Simulation summary

SnGe2C [R3m] was studied in DFT-PBEsol, where its θD^el equals 378.6 K.
TiMoZnAl [Pmmm] was studied in DFT-PBEsol, where its enthalpy of formation equals -0.25 eV atom⁻¹.
Within PET-OMAD-S+D3(BJ) (machine-learned potential), RuIn3 [P42/mnm] is found to have a mean atomic volume of 21.3 Å^3/atom.
Ta3Mo5 [Amm2] was studied in TM, where its computed bandgap equals 0.00 eV.
SrAl2Y [Fm-3m] was studied in DFT-PBEsol (remark: doubtful: two programs disagree under PBEsol), where its λ equals 0.468.
Ca2HfZr3Ir4 [C222] was studied in DFT-PBEsol, where its computed bandgap equals 0.00 eV.
Ca6AlGa3As8 [P1] was studied in DFT-PBEsol, where its bulk modulus K equals 52 GPa.
Ga3SeS [P2/m] was studied in DFT-PBEsol, where its mean atomic volume equals 19.5 Å^3/atom.